Simulation summary

zeta′-Ag2Ga, +0.5% biaxial strain in the (0001) plane / PBE / strain-induced change in total energy: 0.368 meV/atom / average of the two in-plane principal stresses (tension taken as positive): 0.803 GPa
yuanjiangite (AuSn), +2% uniaxial strain along [1-100], other dimensions held / PW91 / electronic density of states near the Fermi level (within about 0.2 eV): 0.338 states/eV per atom / mean Fermi velocity ⟨v_F⟩: 11.18 10⁵ m/s
Bi2HfNiO6 (No. 146) / MACE-MPA-0 (machine-learned potential) / bulk modulus B: 110 GPa
ordered CsI0.5Br0.5 (No. 225), +1.6% biaxial strain in the (001) plane, other dimensions held / PBEsol / mean nearest-neighbour (NN) spacing: 3.847 Å / shortest center-to-vertex distance in the I coordination polyhedron: 3.847 Å / maximum distance from I to its first-shell neighbors: 3.847 Å